Calculated properties

At the DFT-HSE06 level, P segregated at the SiO₂/Si(111) interface on the Si site, graded interface model (1.95×10¹⁴ atoms/cm²) (remark: a nearly equal site gives another shift; an idealized interface; this method failed its lab check) shows a segregation energy (from the interior of Si) of -0.09 eV.

At the r2SCAN with hybrid band edges level, amorphous Dy0.9Zr0.1O1.55 on InSb (remark: a learned potential made the glass; this method failed its lab check; 4f levels left out) shows an electron barrier of 2.886 eV and a hole barrier of 2.437 eV.

According to r2SCAN+rVV10, AlN (11-20) (P6₃mc)/SiO₂ (10-10) (P3₂21) has a shortest distance across of 1.74 Å.

According to r2SCAN+rVV10, In₂O₃ (01−12) (corundum structure) covered by Ni (111) (remark: this method failed a lab check: a work of adhesion's change between two substrates) has a work of separation of 2.12 J/m², a work of adhesion (at most twice the metal's surface energy) of 2.12 J/m² and a contact angle of 98 degrees.

At the r2SCAN+rVV10 level, ZrO₂ (001) (baddeleyite structure) covered by CuZn (110) shows a spacing of 1.84 Å.

According to r2SCAN+rVV10, Cmcm NbB(010) on C2/c BiO2(001) (remark: this method failed a lab check: work of separation) has a work of separation of 4.97 J/m².

According to r2SCAN+rVV10 with HSE06 band edges, monolayer SnO on Td-WTe2 (remark: this method failed a lab check: a barrier's change between two contacts, against spectra) has an electron barrier of 2.505 eV and a hole barrier of 1.484 eV.

According to r2SCAN+rVV10 with HSE06 band edges, I-42d ZnGeP2(110) on Pnma YScO3(100) has a valence offset (film less substrate) of 2.82 eV and a conduction offset (film less substrate) of -1.61 eV.

According to DFT-r2SCAN, crystalline W3VN4 on amorphous Al2O3 with 7 O/nm² between them (remark: a learned potential made the glass) has a work function of the parted electrode of 6.213 eV.

According to r2SCAN+rVV10 with HSE06 band edges, ZrSiO₄ (101) (zircon type) covered by Pd (111) has an electron barrier of 3.84 eV.

At the r2SCAN+rVV10 with HSE06 band edges level, Pnma MoGe2(001) on P21/m Zn3Mo2O9(001) (remark: this method failed a lab check: a barrier's change between two metals on one substrate) shows an electron barrier of 1.26 eV and a hole barrier of 3.14 eV.

According to dielectric-dependent PBE0, the a-TaO₁.₈₂N₀.₄₅/Si interface (remark: a learned potential made the glass; this method failed its lab check) has a theoretical insulator gap of 4.175 eV.

According to DFT-r2SCAN, N in place of Si at the interface of TiSi(001) on Si(111) (1.95×10¹⁴ per cm²) (remark: another sort of site lies lower; the contact is strongly strained; a lone dopant may differ; an idealized interface; this method failed its lab check) has a segregation energy (from the interior of Si) of -1.81 eV, a segregation energy (from the interior of TiSi) of -1.20 eV and a partition energy (inside TiSi less inside Si) of -0.61 eV.

At the r2SCAN+rVV10 level, TiTc (100) (Pm-3m)/KPrTe₂ (10-14) (R-3m) shows a shortest distance across of 2.70 Å and an interface dipole of 0.46 eV.

At the r2SCAN+rVV10 with HSE06 band edges level, Sc₂O₂S (0001) (P6₃/mmc)/SnO₂ (110) (P4₂/mnm) shows a valence offset (film less substrate) of 2.70 eV and a conduction offset (film less substrate) of 3.09 eV.

At the HSE06 with spin–orbit coupling level, a Si₀.₀₉₃₇₅Ge₀.₉₀₆₂₅/AlAs₀.₉₃₇₅Sb₀.₀₆₂₅ heterostructure, strained to GaAs (110) (remark: this method failed a lab check: barrier for electrons) shows an electron barrier from the first layer into the second of -0.020 eV.

According to r2SCAN with HSE06 band edges, crystalline ReTa on amorphous ZrO2 (remark: a learned potential made the glass; doubtful) has a hole barrier of 4.01 eV.

At the a dielectric-dependent hybrid with spin–orbit coupling level, a β-Al₁.₅In₀.₂₅Ga₀.₂₅O₃/β-AlIn₀.₂₅Ga₀.₇₅O₃ heterostructure, strained to β-Al₁.₅In₀.₂₅Ga₀.₂₅O₃ (001) shows an electron barrier from the first layer into the second of -0.359 eV, a theoretical first layer's gap of 6.341 eV and a theoretical second layer's gap of 5.827 eV.

At the r2SCAN+rVV10 level, PtCoO₂ (11-20) (R-3m)/ZrSiO₄ (110) (I4₁/amd) shows a shortest distance across of 1.89 Å and an interface dipole of 0.06 eV.

At the r2SCAN+rVV10 level, Ti₃Al (10-10) (P6₃/mmc)/SrSiO₃ (11-1) (C2/c) (remark: this method failed a lab check: work of separation) shows a work of separation of 1.29 J/m².

According to r2SCAN+rVV10, Ni₃Sn₄ (001) (C2/m)/SiC₂N₄ (110) (Pn-3m) (remark: this method failed a lab check: work of separation) has a work of separation of 0.41 J/m².

According to r2SCAN+rVV10, BN (0001) (P6₃/mmc)/Co (0001) (P6₃/mmc) (remark: this method missed its lab check) has an electronic permittivity of the film along the normal of 2.72.

At the r2SCAN+rVV10 level, R-3m NaYS2(0001) on R3m GeTe(11-20) shows a work of separation of 0.28 J/m², a shortest distance across of 2.99 Å and an interface dipole of -1.12 eV.

At the r2SCAN+rVV10 level, Mo-ended Mo₃Si (001) (A15 type) covered by Sb (0001) shows a work of separation of 2.20 J/m², a work of adhesion (at most twice the metal's surface energy) of 0.60 J/m², a contact angle of 0 degrees and a spacing of 1.26 Å.